First-principles data

Within unimolecular rate theory on ωB97M-V//PBE0-D3(BJ), gaseous CH3N(CH3)CCH (10 Pa in 100 Pa of N2) (remark: this method missed its lab check on main-group rates; faster routes may be missing) is found to have a log10 of an upper bound on the total one-step unimolecular decomposition rate in s⁻¹ (100 °C) of -20.3, a log10 of an upper bound on the total one-step unimolecular decomposition rate in s⁻¹ (200 °C) of -12.0, a log10 of an upper bound on the total one-step unimolecular decomposition rate in s⁻¹ (300 °C) of -6.6, a log10 of an upper bound on the total one-step unimolecular decomposition rate in s⁻¹ (400 °C) of -3.0 and a temperature at which an upper bound on the total one-step unimolecular decomposition rate reaches 0.01 s⁻¹ of 435 °C.
An interstitial boron atom in RhSi [Pnma] was studied in r²SCAN (remark: not checked against measurements), where its formation energy relative to that of B's most stable site (extreme Rh-rich limit, where a native defect costs no energy) equals 1.76 eV, its formation energy relative to that of B's most stable site (extreme Si-rich limit, where a native defect costs no energy) equals 0.00 eV and its formation energy relative to that of B's most stable site (chemical potentials midway between their two extremes) equals 0.21 eV.
Within HSE, an interstitial tungsten atom in monoclinic HfO<sub>2</sub> [P2<sub>1</sub>/c] (charge +1, spin 1/2, about C1 symmetry, nucleus: W with 6 O at 2.09 to 2.21 Å and 4 Hf at 2.59 to 2.84 Å, part of the defect and with the most spin) (remark: transition-metal guests' couplings missed their lab check; much of the isotropic part may be the PAW potential's error; the PAW potential made test molecules' isotropic parts too large; the orbital term is left out, and may be large; the isotropic part lacks core polarization; in a test radical the isotropic part was over 25% off the all-electron value) is found to have an isotropic ¹⁸³W hyperfine coupling a of 243 MHz.
Within scalar-relativistic CCSD(T), an isolated pair of neutral S and Xe atoms (lowest electronic state found, classical scattering by the repulsive part of the potential, by centre-of-mass energy) (remark: not checked against measurements) is found to have a momentum-transfer cross section (at 100 eV) of 4.76 Å², a momentum-transfer cross section (at 300 eV) of 2.81 Å² and a momentum-transfer cross section (at 1000 eV) of 1.38 Å².
the reaction Sc(Me-amd)Cp2(g) + 3 Al(C2H5)3(g) → Al3Sc(s) + 12/5 CpH(g) + 9 C2H4(g) + 2 HCN(g) + 29/5 H2(g) (Me-amd: N,N'-dimethylacetamidinate) was studied in ωB97M-V with measured sublimation enthalpies and rev-vdW-DF2's formation energy of the solid (remark: this method missed its lab check), where its reaction enthalpy at 298 K equals 13.36 eV.
Within ωB97X-D3(BJ), gaseous Rh(acac)(cod) (name: (acetylacetonato)(1,5-cyclooctadiene)rhodium) is found to have a zero-point energy of 8.148 eV.
Within r2SCAN ΔSCF on r2SCAN+rVV10 geometries, an O atom (in CH2O2; bonded to C, and to Si of the surface; accepting an H bond from O) of reacted HCOOH (turned into C2H5O2 (with CH3 from the slab, on Si)) on α-cristobalite SiO2(101) with 2.4 OSiMe3 and 2.4 OH per nm² (coverage 0.61 per nm²) (remark: its lab check passed, but had no case like this; one of several forms of this termination; other products may be lower) is found to have a core-level O 1s binding energy (from the vacuum level of the adsorbate-free surface, calibrated to one measured line) of 537.01 eV, a core-level O 1s binding-energy shift (relative to the substrate's own line) of -0.26 eV, an initial-state part of the O 1s shift (relative to the substrate's own line) of -0.04 eV and a final-state (screening) part of the O 1s shift (relative to the substrate's own line) of -0.22 eV.
Within r2SCAN with semicore states, a Ga atom (bonded to 4 O at 1.83 to 1.91 Å) in amorphous InGaZnO4 of low density (5.53 g/cm³) (defect-free, quenched sample 5) (remark: such values missed their lab check; a learned potential made the glass) is found to have a quadrupole coupling C_Q of ⁷¹Ga of 23.6 MHz.
gaseous Ru(EtCp)(CO)⁻ (triplet, anion of: carbonyl(ethylcyclopentadienyl)ruthenium) was studied in B2GP-PLYP-D3(BJ)//ωB97X-D3(BJ) (remark: the singlet is spin-contaminated, so the true gap is probably about twice this), where its electronic energy of the singlet relative to the triplet equals 0.13 eV.
Within optB88-vdW//rev-vdW-DF2, the reaction SiClF* → SiCl* + F* on Si-terminated NiSi2(111) (remark: not checked against measurements) is found to have a reaction energy (each species adsorbed separately) of -0.14 eV.
a through-layer Se divacancy on neighbouring sites of the two faces of free-standing single-layer 1T-ZrSe<sub>2</sub> was studied in dielectric-dependent range-separated hybrid r2SCAN (remark: a further charge may be stable), where its highest stable charge equals 2 e and its lowest stable charge equals 0.00 e.
The copper-hydrogen pair (Cu<sub>Zn</sub>–H<sub>i</sub>) in ZnO (charge +1, spin 1/2, about Cs symmetry, nucleus: O with 4 Zn at 1.97 to 1.98 Å, 5.14 Å from the atom with the most spin) was studied in DD-PBE0 on HSE06 geometries, where its isotropic ¹⁷O hyperfine coupling a equals -1.50 MHz, its axial ¹⁷O hyperfine coupling b (A∥ = a + 2b) equals -0.85 MHz, its quadrupole coupling eQVzz/h of ¹⁷O equals -0.54 MHz and its net spin on the atom (in its Voronoi cell) equals 0.004 electrons.
Within GGA-PBEsol, polar Pca2₁ Hf<sub>0.5</sub>Zr<sub>0.5</sub>O<sub>2</sub> containing Gd on 6.25% of cation sites together with compensating O-site vacancies on 1.56% of O sites ((111) film at +3% biaxial strain, one quasi-random Hf15Zr15Gd2O63 cell, uniform polarization reversal through the tetragonal structure) (remark: not checked against measurements) is found to have a switching barrier of 16.0 meV per formula unit, an energy of the reversed state relative to the start, with the dopants left in place of 9.9 meV per formula unit and a spontaneous polarization (half the charge switched along c) of 37.9 μC/cm².
the gas-phase reaction Si(CH3)2(N(CH3)2)2 + SiCl(OSiH3)3 → SiCl(CH3)2(N(CH3)2) + Si(OSiH3)3(N(CH3)2) (second reactant: a molecular model of a chloride; surface modeled: silica) was studied in transition-state theory with Eckart tunneling on PBE0-D3(BJ)//ωB97X-D3(BJ) (remark: not checked against measurements; part of the path wasn't followed, so the barrier may be higher), where its log10 of the rate constant in cm³ molecule⁻¹ s⁻¹ (100 °C, high-pressure limit) equals -32.1, its log10 of the rate constant in cm³ molecule⁻¹ s⁻¹ (200 °C, high-pressure limit) equals -29.2, its log10 of the rate constant in cm³ molecule⁻¹ s⁻¹ (300 °C, high-pressure limit) equals -27.2 and its log10 of the rate constant in cm³ molecule⁻¹ s⁻¹ (400 °C, high-pressure limit) equals -25.8.
polar orthorhombic (Pca21) HfO<sub>2</sub> with Gd on 6.25% of the cation sites and Nb on 6.25% of the cation sites (stress-free, one quasi-random Hf28Gd2Nb2O64 cell) was studied in DFT-LDA (remark: not checked against measurements), where its mean optical permittivity equals 5.27.
Within GGA-PBEsol, diffusion of the Si vacancy along the coincidence interface of tetragonal WSi2(110) with Ti-terminated TiN(111) (matched at 4:9 surface cells, rotated by 0.2°, TiN strained by 1.2% and 0.4%) (remark: the same calculation in r2SCAN missed its lab check; an idealized interface) is found to have a migration barrier (along [-111]) of 1.70 eV, a migration barrier (in the plane, perpendicular to [-111]) of 1.70 eV, a migration barrier in the easiest direction minus the bulk's of 1.03 eV and a migration barrier in the easiest direction minus the bulk's, plus the segregation energy of 0.07 eV.
An O vacancy (charge +1; the missing O was bonded to 2 Ga and 1 Zn; nearest metals Zn at 1.9 Å, Ga at 1.9 Å, Ga at 2.5 Å, Ga at 3.1 Å and Ga at 3.2 Å) in amorphous gallium zinc oxide with an atomic Ga:Zn ratio of 2:1 was studied in r²SCAN (remark: not checked against measurements; a learned potential made the glass; this form is never the stable one in HSE06), where its standard deviation of the whole ESR pattern from In, Ga and H hyperfine splittings equals 71.7 mT, its standard deviation of the whole ESR pattern from In, Ga and H hyperfine splittings (without the nucleus that adds most) equals 3.6 mT and its participation ratio of the spin (as a share of a cell of about 170 atoms) equals 0.039.
a double S vacancy on adjacent sites of the same plane in free-standing monolayer 1T-PtS<sub>2</sub> was studied in HSE (remark: the defect holds the carrier little better than the perfect sheet does; such values missed their lab check), where its transition level above valence band (-1/-2) equals 2.92 eV, its transition level below conduction band (-1/-2) equals -0.23 eV and its transition level relative to the vacuum level (-1/-2) equals -4.10 eV.
Within transition-state theory on optB88-vdW//r2SCAN+rVV10, the reaction N-H* + TaCl5 → N-TaCl4* + HCl on amorphous Si3N4 with 4.3 NH2 and 4.3 NH per nm² (1.16 nm² cell, gas at 10 Pa) (remark: r2SCAN+rVV10 missed its lab check on sticking probabilities; its edge-sharing tetrahedra may be unusually reactive; one patch of a glass that a learned potential made; the adsorbed by-product has given its proton to another atom; the slab has a lower form) is found to have a log10 of the reverse rate constant in s⁻¹ (250 °C) of 8.0.
rutile TiO2 with 1 Mg for Ti and 2 interstitial H in 16 formula units (lowest arrangement found, stress-free, space group P-1) was studied in r2SCAN+rVV10 (remark: not checked against measurements; the rutile cell can't hold a distortion that may lower it), where its mean bond length of Ti equals 1.949 Å, its shortest bond of Ti equals 1.819 Å, its effective coordination number of Ti equals 5.8, its largest displacement of Ti from its ideal site equals 0.18 Å, its mean bond length of Mg equals 2.043 Å and its shortest bond of Mg equals 2.030 Å.
A cobalt-for-gallium substitution in GaAs was studied in DD-RSH-CAM, where its distance from the Co atom to its nearest neighbour, As (charge 0) equals 2.45 Å, its displacement of the Co atom from the lattice site (charge 0) equals 0.04 Å, its distance from the Co atom to its nearest neighbour, As (charge -1) equals 2.46 Å and its displacement of the Co atom from the lattice site (charge -1) equals 0.04 Å.
the gas-phase dissociation SnMe3(NEt2) → SnMe2(NEt2) + CH3 was studied in B2GP-PLYP-D3(BJ)//ωB97X-D3(BJ) (remark: not checked against measurements), where its bond dissociation energy at 0 K equals 2.76 eV.
BHF on the (111) surface of molybdenum was studied in rev-vdW-DF2 (remark: this method missed its lab check), where its formation energy (against BH3(g), HF(g) and H2(g)) equals -2.96 eV.
Within harmonic transition-state theory on r2SCAN+rVV10//rev-vdW-DF2, cyclo[C(CH<sub>2</sub>CH<sub>3</sub>)CH(O)CHCHCHCH]_ads → cyclo[C(CH<sub>2</sub>CH<sub>2</sub>)CH(O)CHCHCHCH]_ads + H_ads at the ruthenium (10-15) surface (remark: the same calculation in rev-vdW-DF2 missed its lab check on barriers) is found to have a log10 of the forward rate constant in s⁻¹ (200 °C) of 9.2, a log10 of the forward rate constant in s⁻¹ (300 °C) of 9.8, a log10 of the forward rate constant in s⁻¹ (400 °C) of 10.2 and a log10 of the backward rate constant in s⁻¹ (300 °C, per site at unit coverages) of 5.5.
Within B3LYP-D4/C-PCM, the fifth transition state in the aqueous cleavage of the Zr-O bond of ZrF3-OZr(OH)3 (a cluster model of ZrO2) by H2O2 (keeping its O-O bond) (3 further explicit waters, etchant at 1 mol/L, a path on which the metal first binds the new group; at this point: Zr-O breaks) is found to have a Zr-O distance (bond to the leaving group) of 3.267 Å and a magnitude of the imaginary frequency of 105 cm-1.
Within ωB97M-V//PBE0-D3(BJ) in PySCF, the gas-phase reaction MoCp(CO)2(NO) → MoCp(CO)(NO) + CO (remark: this method missed its lab check; a ground state's spin is unsure) is found to have a reaction enthalpy at 298 K of 203.3 kJ/mol.
Within HSE06-D3(BJ)//r2SCAN+rVV10 with a CCSD(T) cluster correction, the etch step (*Ge)(*Si)SiF2 + F(g) → (*Ge)SiF3 + *Si• (F• breaking the Si-Si back bond; once the site has reacted with 1 F2) on Si0.5Ge0.5(100)-(2×1), with one F on each dimer atom (at a site where one Si atom starts bonded to F at 1.59, F at 1.59, Si at 2.34, Ge at 2.38 Å, 1.22 nm² cell) (remark: not checked against measurements; one random arrangement of the alloy; the path was followed in a higher electronic state) is found to have a reaction energy (from the separated reactants to the product) of -3.93 eV.
A carbon-for-oxygen substitution in HfZrO<sub>4</sub> [Pc] (polar orthorhombic phase, Hf and Zr in alternate (001) planes, charge +3, spin 1/2, on the O site with 2 Hf and 2 Zr at a mean 2.19 Å, about C1 symmetry, nucleus: Zr with 6 O at 2.06 to 2.19 Å and 1 C at 2.32 Å, 2.32 Å from the atom with the most spin) was studied in HSE, where its net f spin on the atom (in its PAW sphere) equals 0.001 electrons.
Within rev-vdW-DF2, the reaction cyclo[C(CCH3)CCHCHCH]* → cyclo[CCCHCHCH]* + CH3C* on Si-terminated CoSi2(111) is found to have a C-C distance in the transition state (breaking bond) of 2.37 Å, a magnitude of the transition state's imaginary frequency (rigid slab) of 245 cm-1, a net Bader charge on the adsorbate in the transition state of -2.25 e and a zero-point correction to the forward barrier of -0.08 eV.
wurtzite AlN co-doped with Ca (33.3% of cation sites) and Ta (16.7% of cation sites) (stress-free, one quasi-random Al24Ca16Ta8N48 cell) was studied in r²SCAN (remark: not checked against measurements), where its lattice constant a equals 3.427 Å and its lattice constant c equals 5.132 Å.
Within GGA-PBEsol, diffusion of the Si self-interstitial in bulk B20 CoSi (remark: the same calculation in r2SCAN missed its lab check; the defect's lowest form includes an antisite, and might come apart) is found to have a migration barrier of 0.59 eV.
β-Ga<sub>2</sub>O<sub>3</sub> (C2/m) with substitutional Al_Ga at a concentration of 1.6×10²¹ cm⁻³ (4.17% of Ga sites) (periodic array of neutral dopants, site beside 6 O, at the undoped r2SCAN lattice, site symmetry m, no spin-orbit coupling) was studied in TASK on r2SCAN geometries (remark: not checked against measurements; another form is close in energy, and other methods may prefer it), where its shift of the valence band edge on doping (aligned at the host's cores) equals 0.020 eV, its spectral weight kept by the valence band edge equals 99 %, its share of the valence band edge on Al equals 0.0 %, its shift of the conduction band edge on doping (aligned at the host's cores) equals 0.051 eV, its spectral weight kept by the conduction band edge equals 100 % and its share of the conduction band edge on Al equals 0.7 %.